Calculated properties

Compound  Space group  Functional  Remark  ΔEf [eV/atom]
BaNi₄SrZn₆  No. 38  SevenNet-l3i5 (machine-learned potential)  -  -0.27
Ru₂Ta₃W  No. 74  r2SCAN  -  -0.35
AgCu  No. 129  PET-MAD-S 1.6 (machine-learned potential)  -  0.05
AgAs₈Ba₄Cu₄Li₃  No. 121  HSE06  -  -0.73
CNSiTi₄  No. 36  LDA  -  -1.25
Ni₂Pt₇  No. 162  r²SCAN+rVV10  doubtful: it includes the strain energy of another functional's geometry  -0.08
Cd₇MgSi₄  No. 215  r2SCAN  -  0.16
Mg6Pd5Sn  Immm  HSE06  doubtful: it includes the strain energy of another functional's geometry  -0.74
monoclinic InO₄V  No. 12  PBEsol  -  -2.07
CrPt5  P4/mmm  PBEsol  -  -0.12
GaMgPd₂Sr  No. 119  r²SCAN+SOC  -  -0.65
IrO₈W₃  No. 71  vdW-DF-C09  doubtful: it includes the strain energy of another functional's geometry  -1.84
La₄Ni₃PdZn₂  No. 8  HSE06  -  -0.46
Ag₃AuIn  No. 160  PBEsol  -  0.01
CdMg₂S₃SeZn  No. 123  rMS-RPBEl  -  -0.82
MgTiPdIn  P4mm  PET-OMat-S (machine-learned potential)  -  -0.39